Simulation summary

compound, case, functional, quadrupole coupling eQVzz/h of ¹¹B [MHz], net spin on the atom (in its Voronoi cell) [electrons], net p spin on the atom (in its PAW sphere) [electrons]
zinc-blende BN, "pair made of a B monovacancy and a C-for-N substitution, charge 0, spin 1, about C3v symmetry, nucleus: B with 4 N at 1.56 Å, 2.89 Å from the atom with the most spin, mean of 3 alike", HSE06 hybrid DFT, 0.01, -0.002, -0.001